DFT results

InSe [C2/m]; r²SCAN+rVV10; crystal density 5.52 g/cm3; decomposition energy ΔE_d (compound minus competing phases) 27 meV atom⁻¹; cohesive energy 3.30 eV atom⁻¹; vs experiment: InSe (rhombohedral, R3m): density = 5.59 g/cm³
Cu1 Fe1 Li2 O4 [I4̄m2, #119]; r²SCAN+U; crystal density 4.74 g/cm3; decomposition energy ΔE_d (compound minus competing phases) 17 meV atom⁻¹